Computed values

When ScSe3 (space group Cmcm) is calculated with rev-vdW-DF2, the ρ_calc is 5.53 g/cm³, the decomposition energy (negative if stable) is 37 meV/atom and the N(EF) is 0.186 per eV per atom.
We ran r²SCAN+rVV10 on YThAs2 (space group No. 166) and found that its ρ_calc is 7.61 g/cm³, its decomposition energy (negative if stable) is 6 meV/atom, its energy of cohesion is 5.91 eV atom⁻¹ and its N(EF) is 0.36 per eV per atom.
When CaZnSe2 (space group No. 31) is calculated with r²SCAN+rVV10, the ρ_calc is 4.60 g/cm³, the decomposition energy (negative if stable) is 137 meV/atom and the energy of cohesion is 3.77 eV atom⁻¹.
When orthorhombic diantimony trisulfide is calculated with r²SCAN+rVV10, the ρ_calc is 4.31 g/cm³, the decomposition energy (negative if stable) is 28 meV/atom and the energy of cohesion is 3.26 eV atom⁻¹. When it is measured, the density is 4.6 g/cm³ (black, 298 K) and the cohesive energy is 3.12 eV per atom (heats of formation).
When EuGe2-type calcium disilicide is calculated with DFT-r2SCAN, the ρ_calc is 2.49 g/cm³, the decomposition energy (negative if stable) is 20 meV/atom and the N(EF) is 0.16 per eV per atom. When CaSi2 (hexagonal, R-3m) is measured, the density is 2.456 g/cm³.
We ran r²SCAN+rVV10 on Mg2Hg (space group Pnma) and found that its ρ_calc is 6.72 g/cm³, its decomposition energy (negative if stable) is -13 meV/atom, its energy of cohesion is 1.69 eV atom⁻¹ and its N(EF) is 0.33 per eV per atom.
When Cu5Au (space group No. 65) is calculated with r²SCAN+rVV10, the ρ_calc is 11.54 g/cm³, the decomposition energy (negative if stable) is 8 meV/atom, the energy of cohesion is 4.08 eV atom⁻¹ and the N(EF) is 0.29 per eV per atom.
When bixbyite gadolinium sesquioxide is calculated with DFT-r2SCAN, the ρ_calc is 7.64 g/cm³, the decomposition energy (negative if stable) is -473 meV/atom and the energy of cohesion is 7.03 eV atom⁻¹. As measured, it has a density of 7.41 g/cm³ (288 to 298 K).